{"compound": "Bi6Cu2SiGeSe14", "space_group": "P3", "method": "HSE06", "calculated bandgap energy [eV]": 1.9}
{"compound": "monoclinic Al2Ge2O7(001)", "space_group": "C2/c", "system": "slab thickness = 9.1 Å", "method": "HSE06@PBE", "calculated bandgap energy [eV]": 5.4}
{"compound": "rhombohedral Zn3InAlSe6 (zinc indium aluminum selenide)", "space_group": "R3", "system": "As substitutional on Se (AsSe) (next to 1 In and 3 Zn), 1 out of 18", "method": "r²SCAN", "lattice parameter a [Å]": 6.927, "unit-cell edge length c [Å]": 19.69, "average distance from the dopant site to its 4 nearest neighbors [Å]": 2.475, "relative change in volume per atom [%]": -0.064}
{"compound": "Fe4Pt4Ni5", "space_group": "I4/m", "method": "r²SCAN", "lattice parameter a [Å]": 9.423, "unit-cell edge length c [Å]": 3.716, "density ρ [g cm⁻³]": 13.05, "average nearest-neighbor distance [Å]": 2.490, "mean interatomic distance between iron and its 12 nearest neighbouring atoms [Å]": 2.615}